DFT results

compound, system, functional, remark, result
a-HfO2 with a surface OH coverage of 6.7 per nm², "reaction [C4H9S]* + InMe3 → Me* + [C4H9S]InMe2 (InMe3 = trimethylindium) at a full inhibitor layer of butanethiol (bound by BuSH + OH* → C4H9S* + H2O; 3.3 per nm²), 1.19 nm² surface unit cell", ωB97M-V//r2SCAN+rVV10, "not checked against measurements; from a constrained structure, not a true saddle; one patch of a glass that a learned potential made; the products lie above the transition state", transition-state energy (relative to the separated reactants) -0.21 eV
clean TiN (100) facet, "H2 adsorbed on a full inhibitor layer of diethyl sulfide (bound by Et2S → C2H5S* + C2H5*; 2.2 per nm²), 1.78 nm² surface unit cell", RPBE//r2SCAN+rVV10, r2SCAN+rVV10 missed its lab check on layers' densities and losses, molecular adsorption energy (negative if bound) 0.34 eV
"methyl-terminated amorphous SiO2 with residual OH (2.8 Si-CH3 and 1.4 OH per nm²), a model of SiOCH", "reaction O-[C3H9Si]* + Ni(dmap)2 → O-Ni(dmap)* + [C3H9Si]dmap (Ni(dmap)2 = bis(1-dimethylamino-2-propoxo)nickel) at a full inhibitor layer of (dimethylamino)trimethylsilane (bound by SiMe3(NMe2) + H* → SiC3H9* + C2H7N; 0.7 per nm²), 1.45 nm² surface unit cell", r2SCAN+rVV10, an unconfirmed saddle; one patch of a glass that a learned potential made; the slab may have a lower form, reacting Si-O distance at the transition state (shorter of two) 1.78 Å; reacting Si-O distance at the transition state (longer of two) 2.22 Å; reacting Ni-O distance at the transition state (shorter of two) 1.94 Å; reacting Ni-O distance at the transition state (longer of two) 2.82 Å; reacting Ni-N distance at the transition state 1.96 Å